| crystal | case | theory | remark | excess stress per surface in the direction of the 7.32 Å cell edge (positive values tensile) [N/m] | surface excess stress per side of the slab, at right angles to the 7.32 Å cell axis (negative if compressive) [N/m] | magnitude of the excess shear stress per face along the 7.32 Å cell edge [N/m] |
|---|---|---|---|---|---|---|
| freestanding HfO₂ membrane with (111) faces and 5 cation layers, derived from the polar oIII polymorph (Pca2_1) | polar axis c, at +3% biaxial strain, bare | r2SCAN+rVV10 | not checked against measurements; includes the effect of the field from its faces' net charge | 1.59 | -0.61 | 0.23 |